crystal; functional; remark; conduction offset (film less substrate) [eV]; observed
tetragonal copper gallium diselenide (110)/tetragonal copper indium sulfide (110) heterointerface; HSE06 hybrid DFT; this method missed its lab check; 0.42; -
cubic cadmium selenide (110)/cubic gallium antimonide (110) heterointerface; r2SCAN+rVV10; this method missed its lab check; -0.70; -
cubic germanium (110)/cubic cadmium sulfide (110) heterointerface; HSE06 hybrid DFT; this method missed its lab check; 0.44; the interface of Ge with CdS: conduction band offset = 0 eV (in size, amorphous Ge on cleaved CdS, photoemission)
cubic cadmium selenide (100)/cubic aluminum antimonide (100) heterointerface, coincidence cell 2; r2SCAN+rVV10 with dielectric-dependent hybrid r2SCAN band edges; this method missed its lab check; -0.90; -
cubic cadmium sulfide (100)/cubic indium phosphide (100) heterointerface, coincidence cell 2; r2SCAN+rVV10 with dielectric-dependent hybrid r2SCAN band edges; this method missed its lab check; 0.24; the interface of InP with CdS: conduction band offset = 0.3 eV (in size, (100) face, crystalline CdS on InP(100), photoemission)
B3 beryllium telluride (110)/cubic aluminum arsenide (110) heterointerface; r2SCAN+rVV10 with dielectric-dependent hybrid r2SCAN band edges; this method missed its lab check; 0.71; -
cubic gallium antimonide (110)/chalcopyrite copper indium telluride (110) heterointerface; HSE06 hybrid DFT; this method missed its lab check; 0.13; -
tetragonal copper gallium telluride (110)/chalcopyrite copper indium telluride (110) heterointerface; HSE06 hybrid DFT; this method missed its lab check; 0.41; -
F-43m GaAs(110) on I-42d CuGaSe2(110); r2SCAN+rVV10 with dielectric-dependent hybrid r2SCAN band edges; this method missed its lab check; 0.22; -
hexagonal gallium nitride (112̄0)/cubic carbon (100) heterointerface; r2SCAN+rVV10 with dielectric-dependent hybrid r2SCAN band edges; this method missed its lab check; -3.51; C on GaN: Schottky barrier for electrons = 1.24 eV (graphene contact)
tetragonal copper gallium diselenide (110)/cubic aluminum arsenide (110) heterointerface; HSE06 hybrid DFT; this method missed its lab check; -0.46; -
cubic zinc telluride (100)/cubic gallium antimonide (100) heterointerface, coincidence cell 2; r2SCAN+rVV10 with HSE06 band edges; this method missed its lab check; 0.91; the interface of GaSb with ZnTe: conduction band offset = 1.25 eV (ZnTe's edge is the higher, (110) face, crystalline ZnTe on GaSb(110), photoemission)